compound & system & method & remark & result \\
\hline
bare Cu(111) & C atom (bonded to O and 2 C, and to Cu of the surface; C-O 1.44 Å, C-C 1.47 to 1.52 Å, C-surface Cu 2.05 Å) of intact adsorbed hexafluoroacetylacetone (enol), coverage 1.14 per nm² & r2SCAN+rVV10 & - & height relative to the topmost heavy atom of the surface before adsorption 2.0 Å \\
N dangling bond bonded to three Ga in the Al$_2$SiO$_5$/GaN(0001) interfacial region & 1.1 Å into the GaN from interface 2, the N face, (000-1), of GaN against Al2SiO5, total charge 0, reaction: among the atoms of N• + H2, a step that breaks N-H and forms N-H & LC-ωPBE & one path at one site in one model; a more direct path may be much lower; the dangling bond's spin starts on another atom; not checked against measurements & energy of the transition state with respect to the neutral dangling bond plus free H$_2$ 0.93 eV \\
gaseous Ir(Me-amd) & name: (N,N'-dimethylacetamidinato)iridium & ωB97M-V without VV10//ωB97X-D3(BJ) & - & μ 2.52 D \\
monoclinic (P21/c) HfO2 with N on 1.56% of the anion sites and F on 1.56% of the anion sites & stress-free, Hf32O62NF cell & LDA & not checked against measurements & shortest lattice parameter of the pseudocubic cell 5.058 Å; intermediate pseudocubic lattice parameter 5.139 Å; longest edge of the pseudocubic cell 5.224 Å \\
single gas-phase pair of neutral Mn and Fe atoms & lowest electronic state found & scalar-relativistic r2SCAN & - & HOMO energy at 1.8 Å -3.39 eV; HOMO energy at 2 Å -4.07 eV; HOMO energy at 2.2 Å -4.21 eV \\
Cl substituting for Si at the Σ3 (112)[1-10] symmetric tilt grain boundary in fluorite CoSi2 & 0.96 solute atoms per nm² & PBEsol & not checked against measurements & E$_{seg}$ at the most stable site vs. the same site type in bulk CoSi$_2$ (negative if bound) -1.05 eV \\
polar orthorhombic (Pca21) Hf$_{0.5}$Zr$_{0.5}$O$_2$ with Fe on 12.5% of the cation sites and compensating vacancies on 3.12% of the O sites & stress-free, one quasi-random Hf14Zr14Fe4O62 cell, single domain, axis 1 the long one and 3 along the polarization as counted from fluorite & r2SCAN & not checked against measurements & stiffness coefficient C44 73 GPa; stiffness coefficient C55 53 GPa; stiffness coefficient C66 86 GPa \\
amorphous multicomponent oxide with In, Ga and Zn cations in a mole ratio of 2:1:2 & O atom (bonded to 1 In and 3 Zn; 3.73 Å from the defect) at interstitial H (charge +1; as a hydroxyl; nearest metals Ga at 2.3 Å, Ga at 2.3 Å, Zn at 2.7 Å, In at 2.8 Å and Zn at 3.0 Å) & LAK on r2SCAN geometries & such values missed their lab check; a learned potential made the glass & electric quadrupole coupling constant C_Q of the O-17 nucleus -3.10 MHz \\